Simulation summary

| Compound | Symmetry | Case | Method | Remark | Heat of formation [eV/atom] | observed |
|---|---|---|---|---|---|---|
| GeSb2Te4 | I-4m2, No. 119 | - | GAM | - | 0.11 | GeSb2Te4 (layered tetradymite-like, R-3m): formation enthalpy = -79.14 kJ/mol (298 K, silver-saturated, extrapolated from 455-505 K, EMF of galvanic cells) |
| Sn4Pb2S3Te3 | P2/m | - | SevenNet-l3i5 (machine-learned potential) | - | -0.33 | - |
| BiO5Sc3Se | P21/m, No. 11 | - | MACE-MPA-0 (machine-learned potential) | - | -2.72 | - |
| LiPt3Sb4Sr2 | P-4m2, No. 115 | - | HSE06 | doubtful: it includes the strain energy of another functional's geometry | -0.91 | - |
| CdSeSnTe | Amm2, No. 38 | - | r2SCAN+rVV10 | - | -0.29 | - |
| Al8CoNi2 | P-1, No. 2 | - | MACE-MPA-0 (machine-learned potential) | - | -0.31 | - |
| Mg3CdO4 | Cmmm | - | LDA | doubtful: it includes the strain energy of another functional's geometry | -2.60 | - |
| C2HfV2 | C2, No. 5 | - | PET-OMAD-S (machine-learned potential) | - | -0.58 | - |
| AgCl6Cs2Rh | Fm-3m, No. 225 | - | SCAN | doubtful: it includes the strain energy of another functional's geometry | -1.44 | - |
| BaIn | P-1, No. 2 | - | GGA-PBEsol | - | -0.46 | - |
| Cr3Pd | Pm-3n, No. 223 | - | LDA | doubtful: it includes the strain energy of another functional's geometry | 0.21 | - |
| Co4CuPd | P-6, No. 174 | - | LDA | - | 0.11 | - |
| V2MoSeTe5 | Cm | - | r2SCAN+rVV10 | - | -0.40 | - |
| AlCu4La5 | P4/mmm, No. 123 | - | r2SCAN+SOC | - | -0.17 | - |
| AuRh | I41/amd, No. 141 | - | MACE-MPA-0 (machine-learned potential) | - | 0.19 | - |
| Y3Sc3AsS5 | Cm | - | PET-MAD-S 1.6 (machine-learned potential) | - | -2.13 | - |
| ordered InTe0.25S0.75 | P21, No. 4 | - | GGA-PBEsol | doubtful: it relaxed to a cell whose proportions differ from the given one's by over 8% | -0.45 | - |
| Sn3Ta2Ti3Zr | Amm2, No. 38 | - | HSE06 | - | -0.25 | - |
| Ba2In2O5 | Ima2, No. 46 | - | MACE-MPA-0 (machine-learned potential) | - | -2.19 | - |
| Pd3Al | Pm-3m | - | HSE06 | doubtful: it includes the strain energy of another functional's geometry | -0.75 | - |
| AlCu3Ti | R-3m, No. 166 | R-3m site ordering, fraction of unlike pairs = 57% | r²SCAN | - | -0.17 | - |
| Nb3Pd2Si4Ta | Cm, No. 8 | - | GGA-PBEsol | - | -0.72 | - |
| Cl6CsHgIn | P312, No. 149 | - | SCAN | - | -1.37 | - |
| CGe2Mn2Zr2 | I4/mmm, No. 139 | - | MS0 | doubtful: it includes the strain energy of another functional's geometry | -0.53 | - |
| C12H18Cd2Cl4N6Se2 | P-1, No. 2 | - | HSE06+D3(BJ) | - | -0.24 | - |
| Ca2In | Cmcm, No. 63 | - | optB88-vdW | doubtful: it includes the strain energy of another functional's geometry | -0.34 | - |
| Co3Ni | P63/mmc | - | SCAN+rVV10 | - | -0.05 | - |
| Al2As4Bi3Ga5 | R3m, No. 160 | - | OFR2 | doubtful: it includes the strain energy of another functional's geometry | -0.17 | - |
| Al6Co5Pt | Cmmm, No. 65 | - | GGA-PBEsol | - | -0.67 | - |
| MoPdTi2 | P4/mmm, No. 123 | - | HSE06 | - | -0.48 | - |
| In2Al2NAs3 | P3m1 | - | HSE06 | doubtful: it includes the strain energy of another functional's geometry | -0.28 | - |
| Cr4GaMo | F-43m, No. 216 | - | PET-OMat-S (machine-learned potential) | - | 0.05 | - |